* stishovite (SiO2) (space group P42/mnm): harmonic phonons in HSE06 (as a correction to r²SCAN's) root-mean-square displacement of O along one axis at 298 K by HSE06 0.052 Å, mean frequency of O's phonons by HSE06 623 cm⁻¹
* Mn₄Ta₂O₉ (space group P3̄c1): harmonic phonons in HSE06 (as a correction to r²SCAN's, with PBEsol+U's Born charges) root-mean-square displacement of O along one axis at 298 K by HSE06 0.081 Å, mean frequency of O's phonons by HSE06 433 cm⁻¹
* CaFe2O4-type BaLa₂O₄: harmonic phonons in HSE06 (as a correction to r²SCAN's) root-mean-square displacement of O along one axis at 298 K by HSE06 0.105 Å, mean frequency of O's phonons by HSE06 300 cm⁻¹
* MgPtO3 (space group R3c): harmonic phonons in HSE06 (as a correction to r²SCAN's) root-mean-square displacement of O along one axis at 298 K by HSE06 0.064 Å, mean frequency of O's phonons by HSE06 515 cm⁻¹